{"formula": "elementary step CH3CH(CH3)NC(CH3)NC(CH2)CH3* → CH3CH(CH3)NC(CH3)NC(CH)CH3* + H* at the Al/Ni-terminated (110) surface of NiAl", "xc": "rev-vdW-DF2", "carbon-hydrogen distance in the activated complex (bond being broken) [Å]": 1.70, "magnitude of the imaginary vibrational wavenumber at the saddle point, slab kept rigid [cm-1]": 827, "transition-state net Bader charge of the adsorbate [e]": -1.40, "change in forward activation energy on including zero-point energy [eV]": -0.15}